When Ga3 Li2 Ni2 (R3m, no. 160) is calculated with r²SCAN, the formation energy from the elements is -0.29 eV/atom. When the (001) surface of Ra4Nb6O13 (I4/mmm) is calculated with PBEsol, the surface formation energy is 0.32 J m-2. We ran r2SCAN+rVV10 on Cs1 S2 Ta1 (P6₃/mmc, no. 194) and found that its K_0 is 83 GPa. When Al4 Fe1 Mn1 (P4/mmm, no. 123) (without spin polarization) is calculated with r²SCAN, the calculated band gap is 0.00 eV. When As2 Ra1 Sn1 (I4/mcm, no. 140) is calculated with HSE06, the calculated minimum vertical gap between the valence and conduction bands is 1.33 eV. When the Ba2 H4 Pt1(103) surface (I4/mmm, no. 139) is calculated with r2SCAN+rVV10, the VBM depth below vacuum is 4.37 eV. We ran r2SCAN+U on CuGa3O6 (Cm) and found that its formation energy from the elements is -1.73 eV/atom. We ran r2SCANh on 1T-MnO2 (P-3m1) and found that its formation energy from the elements is -1.84 eV/atom. In the lab, MnO2 (phase not stated) shows a formation enthalpy of -520 kJ/mol (298 K).